Computed values

At the rMS-RPBEl level, Pt3Sn2 (Cmcm) shows a density of states within about 0.4 eV of the Fermi energy of 0.390 states/eV per atom.
At the PBEsol+DMFT level, MoWS2Se2 (P2/m) shows a largest persistent d-electron local moment in the paramagnet of 0.000 Bohr magnetons and a maximum short-time (τ = 0) d-shell moment of 1.728 Bohr magnetons.